Computed values

compound	system	theory	remark	energy barrier for the molecule to penetrate the adlayer, relative to the gas phase [eV]
H<sub>2</sub> adsorbed on F-precovered Mo(321) with 10.8 F atoms per nm²	in-plane cell area 1.11 nm²	rev-vdW-DF2	a rough estimate, and no saddle	0.36